DFT (r2SCAN) run on La4Ru2U (#15) finished: heat of formation = -0.3 eV atom⁻¹
r2SCAN+rVV10 run on Cl2O3PoZn2 (#33) finished: net magnetization = 0.0 μB/atom
DFT-PBEsol run on B2NaP2 (#25) finished: density = 2.09 g/cm3, total DOS at the Fermi energy = 0.25 per eV per atom
r2SCAN+rVV10 run on Br6Cs2LiRh (#164) finished: max. Brillouin FOM (n⁷p²/ρv) = 709.3 10⁻⁹ m² s/kg, pressure coefficient of the mean refractive index = 57.31 10⁻³ per GPa, highest photoelastic stress coefficient = 27.29 per TPa, maximum acousto-optical figure of merit n⁶p²/(ρv³) for longitudinal sound waves = 113 10⁻¹⁵ s³/kg
r2SCAN+rVV10 run on cubic perovskite F3MgRb (#221) finished: density = 4.20 g/cm3, decomposition energy (negative if stable) = -21 meV atom⁻¹, cohesive energy = 4.66 eV atom⁻¹
r2SCAN+rVV10 run on NbON (I41md) finished: heat of formation = -1.9 eV atom⁻¹
DFT (r2SCAN) run on Cu2S (P43212) finished: electron band mass = 0.29 m_e
hybrid DFT (HSE06) run on double perovskite MnNiO6Tl2 finished: largest atomic magnetic moment = 2.71 μB, magnetisation μ0M = 0.54 T, energy advantage of parallel spin alignment over the best alternative arrangement = 3 meV per magnetic atom